Formula	Symmetry	Method	ΔE(VB1–VB2) [eV]
Ag2HfAs2O6	#12	r2SCAN meta-GGA	0.95